## hexagonal Zr (zirconium) (P6$_{3}$/mmc), N diffusing interstitially, rate-limiting transition state for 3D diffusion, N adjacent to 4 Zr
r2SCAN results
N Bader charge: -1.77 e
N Bader volume: 13.5 Å3

## Si$_{3}$N$_{4}$(0001) (β phase, NH$_{2}$: 6.0 nm⁻², NH: 6.0 nm⁻²), surface N atom (bonded to 2 H and Si, and to Al of the adsorbate; donating an H bond to N; level with the adsorbate-free surface's top heavy atom) beside intact adsorbed AlHMe2, surface coverage 0.67 nm⁻²
r²SCAN on r²SCAN+rVV10 geometries results
atoms-in-molecules (AIM) charge on N in the ground state: -1.73 e
Bader atomic charge q(N) in the core-hole final state, hole charge counted: -1.52 e

## α-cristobalite SiO2(101) with 4.9 single silanols per nm², N atom (in C6H19N3Sb; bonded to 2 C and Sb; accepting an H bond from O) of reacted Sb(NMe2)3 (turned into C6H19N3Sb (with H from the slab, on O)), coverage 0.61 per nm²
r²SCAN on r²SCAN+rVV10 geometries results
remark: other products may be lower
atoms-in-molecules (AIM) charge on N in the ground state: -1.27 e

## bare Ge(100), with buckled dimers (p(2×2)), N atom (in C6H18HfN3; bonded to 2 C and Hf, and to Ge of the surface) of the adsorbed product of the step Hf(NMe2)4 → Hf(NMe2)3* + NMe2*, coverage 0.78 per nm²
r²SCAN on r²SCAN+rVV10 geometries results
remark: the product may have lower forms
atoms-in-molecules (AIM) charge on N in the ground state: -1.32 e
Bader atomic charge q(N) in the core-hole final state, hole charge counted: -1.23 e
Bader electron gain ΔN of the adsorbate in response to core ionization (overestimates the transferred charge): 0.35

## bare Ru(0001) surface, N atom (bonded to 2 C and Ta; one of 2 alike) of intact adsorbed Ta(NMe2)5, surface coverage 0.99 nm⁻²
r²SCAN on r²SCAN+rVV10 geometries results
remark: at best metastable, as a reacted form is lower
atoms-in-molecules (AIM) charge on N in the ground state: -1.23 e
initial-state ΔBE(N 1s) range across like atoms (max − min): 0.26 eV

## Si(111) slab with every first-layer Si singly terminated by H, N atom (in N2, which has no bond to the surface; bonded to N; one of 2 alike) of reacted N2O (split into N2 (with no bond to the surface) and O (on Si)), surface coverage 0.87 nm⁻²
r²SCAN on r²SCAN+rVV10 geometries results
remark: other products may be lower; less sure, as electrons probably drifted into a level that the hole pulls down; a charge-transfer final state, so the main line may lie higher
Bader atomic charge q(N) in the core-hole final state, hole charge counted: -0.60 e
Bader electron gain ΔN of the adsorbate in response to core ionization (overestimates the transferred charge): 0.61

## bare Al(111) surface, N atom (bonded to 3 H, and to Al of the surface) of intact adsorbed NH3, surface coverage 0.91 nm⁻²
r²SCAN on r²SCAN+rVV10 geometries results
atoms-in-molecules (AIM) charge on N in the ground state: -1.42 e
Bader atomic charge q(N) in the core-hole final state, hole charge counted: -1.52 e
Bader electron gain ΔN of the adsorbate in response to core ionization (overestimates the transferred charge): 0.57

## clean (001) surface of β-Mo$_{2}$N, surface N atom (bonded to 5 Mo; level with the surface's top heavy atom; one of 8 alike)
r²SCAN on r²SCAN+rVV10 geometries results
atoms-in-molecules (AIM) charge on N in the ground state: -1.50 e
Bader atomic charge q(N) in the core-hole final state, hole charge counted: -1.32 e

## HfO$_{2}$(-111) (monoclinic, hydroxylated, 2.3 terminal OH nm⁻² + 2.3 bridging OH nm⁻²), N atom (bonded to 2 C and Zr; accepting an H bond from O; one of 2 alike) of intact adsorbed ZrCp(NMe2)3, surface coverage 0.76 nm⁻²
r²SCAN on r²SCAN+rVV10 geometries results
atoms-in-molecules (AIM) charge on N in the ground state: -1.28 e
Bader atomic charge q(N) in the core-hole final state, hole charge counted: -1.21 e
Bader electron gain ΔN of the adsorbate in response to core ionization (overestimates the transferred charge): 0.12
initial-state ΔBE(N 1s) range across like atoms (max − min): 0.15 eV

## Si2N2O (Cmc21), N on O's site next to O on N's site, charge -2, atom: N with 3 Si at 1.68 to 1.79 Å, 2.3 Å from the defect
r2SCAN results
QTAIM atomic charge of N in the ground state: -2.28 e
change in N Bader charge relative to the perfect crystal: 0.03 e

## clean (001) face of TiSi$_{2}$ in the C54 structure, N atom (in C12H29N3Ta; bonded to 2 C and Ta) of reacted Ta(NtBu)(NEt2)3 (split into C12H29N3Ta (on Si and Ti) and C4H10N (on Si and Ti)), surface coverage 0.64 nm⁻²
r²SCAN on r²SCAN+rVV10 geometries results
remark: the thin slab distorts; the surface is metastable, as it has a lower form; other products may be lower
atoms-in-molecules (AIM) charge on N in the ground state: -1.22 e
Bader atomic charge q(N) in the core-hole final state, hole charge counted: -1.17 e
Bader electron gain ΔN of the adsorbate in response to core ionization (overestimates the transferred charge): 0.68

## bare, unpassivated (10-10) AlN, surface N atom (bonded to H and 3 Al; level with the adsorbate-free surface's top heavy atom) beside reacted EtSH (split into C2H5S (on Al) and H (on N)), surface coverage 1.08 nm⁻²
r²SCAN on r²SCAN+rVV10 geometries results
remark: other products may be lower
atoms-in-molecules (AIM) charge on N in the ground state: -2.03 e
Bader atomic charge q(N) in the core-hole final state, hole charge counted: -1.60 e

## O-covered Ir(111) (0.25 ML, fcc sites, 2×2), N atom (bonded to H and 2 C, and to Ir of the surface) of intact adsorbed pyrrole, surface coverage 0.98 nm⁻²
r²SCAN on r²SCAN+rVV10 geometries results
remark: a bond of the surface opens
atoms-in-molecules (AIM) charge on N in the ground state: -1.04 e
Bader atomic charge q(N) in the core-hole final state, hole charge counted: -1.15 e
Bader electron gain ΔN of the adsorbate in response to core ionization (overestimates the transferred charge): 0.73

## gaseous trimethyl(pyrrolidino)silane (SiMe3(NC4H8)), N atom (bonded to 2 C and Si), isolated molecule
r²SCAN on r²SCAN+rVV10 geometries results
atoms-in-molecules (AIM) charge on N in the ground state: -1.52 e
Bader atomic charge q(N) in the core-hole final state, hole charge counted: -1.30 e

## cubic boron nitride, Cu dopant on a B site, charge -2, atom: N with 3 B at 1.48 Å and 1 Cu at 1.83 Å, 1.8 Å from the defect
r2SCAN results
QTAIM atomic charge of N in the ground state: -2.20 e
change in N Bader charge relative to the perfect crystal: 0.03 e

## bare Mo(110) surface, N atom (bonded to 2 C, and to Mo of the surface) of intact adsorbed 1,2,4-triazole, surface coverage 0.89 nm⁻²
r²SCAN on r²SCAN+rVV10 geometries results
atoms-in-molecules (AIM) charge on N in the ground state: -1.21 e
Bader atomic charge q(N) in the core-hole final state, hole charge counted: -1.19 e
Bader electron gain ΔN of the adsorbate in response to core ionization (overestimates the transferred charge): 0.82

## monoclinic InGaZnO$_{4}$ (IGZO) (P2/m), N–vacancy defect pair (N$_{\mathrm{O}}$–V$_{\mathrm{O}}$), Ga and Zn ordered in rows, charge -1, on the O site with 2 Ga at 1.88 to 2.15 Å and 2 Zn at 1.97 Å and the O site with 2 Ga at 1.90 Å and 2 Zn at 1.99 to 2.34 Å, atom: N with 2 Ga at 1.86 to 1.90 Å and 2 Zn at 1.95 to 2.03 Å, part of the defect
r2SCAN results
QTAIM atomic charge of N in the ground state: -1.55 e

## bare TiN(100), N atom (bonded to 2 H and N, and to Ti of the surface; one of 2 alike) of intact adsorbed N2H4, coverage 0.86 per nm²
r²SCAN on r²SCAN+rVV10 geometries results
atoms-in-molecules (AIM) charge on N in the ground state: -0.83 e
Bader atomic charge q(N) in the core-hole final state, hole charge counted: -1.05 e
Bader electron gain ΔN of the adsorbate in response to core ionization (overestimates the transferred charge): 0.90

## monoclinic zirconium dioxide, N interstitial defect, charge -1, on the O site with 3 Zr at 2.05 to 2.16 Å, atom: N with 1 O at 1.49 Å and 3 Zr at 2.11 to 2.17 Å, part of the defect
r2SCAN results
QTAIM atomic charge of N in the ground state: -0.88 e

## hydroxylated hexagonal La$_{2}$O$_{3}$(0001) with a surface OH concentration of 10.0 × 10¹⁴ cm⁻², N atom (in C6H18HfN3; bonded to 2 C and Hf; accepting an H bond from O; one of 3 alike) of the adsorbed product of the step O-H* + Hf(NMe2)4 → O-Hf(NMe2)3* + HNMe2, surface coverage 0.83 nm⁻²
r²SCAN on r²SCAN+rVV10 geometries results
remark: one of several forms of this termination; the surface is metastable, as it has a lower form; the product may have lower forms
atoms-in-molecules (AIM) charge on N in the ground state: -1.30 e
initial-state ΔBE(N 1s) range across like atoms (max − min): 0.28 eV

## monoclinic ordered Hf$_{0.5}$Zr$_{0.5}$O$_{2}$ (Pc), N interstitial defect, polar orthorhombic phase, Hf and Zr in alternate (001) planes, charge +1, atom: N with 2 O at 1.41 to 1.51 Å, 1 Zr at 2.10 Å and 1 Hf at 2.17 Å, part of the defect
r2SCAN results
QTAIM atomic charge of N in the ground state: -0.20 e

## amorphous HfO2 between TiN(001) electrodes, N atom (bonded to 5 Ti at 2.11 to 2.23 Å and 1 Hf at 2.13 Å; in the electrode's outer plane) in a stack
r2SCAN results
remark: one small model of the interface; the stack has a lower, rebuilt form
nitrogen net charge from Bader partitioning of the ground-state density: -1.87 e

## wurtzite GaN (P63mc), Mo on Ga's site, charge +3, atom: N with 1 Mo at 1.87 Å and 3 Ga at 2.08 Å, 1.9 Å from the defect
r2SCAN results
QTAIM atomic charge of N in the ground state: -1.44 e
change in N Bader charge relative to the perfect crystal: 0.17 e

## tetragonal TiAl (titanium aluminide) (P4/mmm), one N atom captured by the Al monovacancy, N with 1 Al and 4 Ti neighbors
r2SCAN results
remark: run without spin, though r2SCAN would give the crystal moments
N Bader charge: -2.01 e
N Bader volume: 13.5 Å3

## bare Rh(111) surface, N atom (in H3N2; bonded to H and N, and to 2 Rh of the surface) of the adsorbed product of the step N2H4 → NHNH2* + H* (N2H4 dissociates at a bond to H), surface coverage 1.01 nm⁻²
r²SCAN on r²SCAN+rVV10 geometries results
remark: the product may have lower forms
atoms-in-molecules (AIM) charge on N in the ground state: -0.70 e
Bader atomic charge q(N) in the core-hole final state, hole charge counted: -0.81 e
Bader electron gain ΔN of the adsorbate in response to core ionization (overestimates the transferred charge): 0.72

## bare W(110) surface, N atom (bonded to C and N, and to W of the surface) of intact adsorbed 1,2,4-triazole, surface coverage 0.88 nm⁻²
r²SCAN on r²SCAN+rVV10 geometries results
atoms-in-molecules (AIM) charge on N in the ground state: -0.82 e
Bader atomic charge q(N) in the core-hole final state, hole charge counted: -0.85 e
Bader electron gain ΔN of the adsorbate in response to core ionization (overestimates the transferred charge): 0.78

## orthorhombic NiSi (nickel monosilicide) (Pnma), one N atom captured by the Si monovacancy, N with 2 Si and 2 Ni neighbors, one Ni leaving its site to form the antisite Ni_Si
r2SCAN results
N Bader charge: -1.90 e
N Bader volume: 11.5 Å3

## gaseous aniline, N atom (bonded to 2 H and C), in the isolated-molecule limit
r²SCAN on r²SCAN+rVV10 geometries results
atoms-in-molecules (AIM) charge on N in the ground state: -1.25 e
Bader atomic charge q(N) in the core-hole final state, hole charge counted: -1.22 e

## AuAl2 (Fm-3m), interstitial N, another low site, N next to 3 Al and 1 Au, 1.51 Å from the nearest ideal Al site
r2SCAN results
N Bader charge: -2.04 e
N Bader volume: 15.4 Å3

## rutile germania, N–vacancy defect pair (N$_{\mathrm{O}}$–V$_{\mathrm{O}}$), charge -1, atom: N with 3 Ge at 1.80 to 1.85 Å, part of the defect
r2SCAN results
QTAIM atomic charge of N in the ground state: -1.58 e

## SiC (F-43m), N on Si's site at the extrinsic stacking fault on (111), charge +1
r2SCAN results
nitrogen Bader net charge at the nearest site to the fault plane: -0.61 e
shortest interatomic distance from N at the site adjacent to the fault plane (closest site): 1.68 angstrom
QTAIM charge of N at a site remote from the fault: -0.61 e
nearest-neighbor distance of N far from the fault: 1.68 angstrom

## bare, unpassivated (110) RuAl, N atom (in C4H11NSi; bonded to 2 C and Si, and to Al of the surface) of reacted SiH3(NEt2) (split into C4H11NSi (on Al and Ru) and 2 × H (on Ru)), surface coverage 1.00 nm⁻²
r²SCAN on r²SCAN+rVV10 geometries results
remark: other products may be lower
atoms-in-molecules (AIM) charge on N in the ground state: -1.57 e
Bader atomic charge q(N) in the core-hole final state, hole charge counted: -1.36 e
Bader electron gain ΔN of the adsorbate in response to core ionization (overestimates the transferred charge): 0.69